Computed values

Q: What does r²SCAN ΔSCF on r²SCAN+rVV10 geometries give for an O atom (bonded to C and Ti) of intact adsorbed Ti(OiPr)4 on adsorbate-free Mo(110) (at a coverage of 0.65/nm²) (remark: not checked against measurements; the hole is probably overscreened in this small cell; a charge-transfer final state, so the main line may lie higher)?
A: The core-level O 1s binding-energy shift (relative to O bonded to C and Ti in gaseous Ti(OiPr)4, after adding the adsorbate-free surface's work function) is -0.11 eV and the final-state (screening) part of the O 1s shift (relative to O bonded to C and Ti in gaseous Ti(OiPr)4, after adding the adsorbate-free surface's work function) is -1.95 eV.